Simulation summary

Calculations on Al on Si's site next to C on Si's site in 3C-SiC in F-43m (3C polytype, charge 0, spin 1/2, about Cs symmetry, nucleus: C with 4 Si at 1.88 to 1.89 Å, 2.98 Å from the atom with the most spin, mean of 2 alike) with PBEsol on HSE06 geometries yield an A_iso(¹³C) of 5.49 MHz, a dipolar ¹³C hyperfine coupling constant T (A∥ = a_iso + 2T) of 5.09 MHz and a local spin population from Voronoi analysis of 0.047 electrons.
With DFT-HSE06, we obtain for Li(C) in cubic diamond (carbon) (charge +1, spin 1, about C3v symmetry, nucleus: C with 4 C at 1.53 to 1.55 Å, 2.33 Å from the atom with the most spin, mean of 6 alike) (remark: may be spin-contaminated) an A_iso(¹³C) of 15.1 MHz, a dipolar ¹³C hyperfine coupling constant T (A∥ = a_iso + 2T) of 3.02 MHz, a local spin population from Voronoi analysis of 0.044 electrons, a PAW-sphere s spin population of the atom of 0.005 electrons and a p-orbital spin population in the atom's PAW sphere of 0.029 electrons.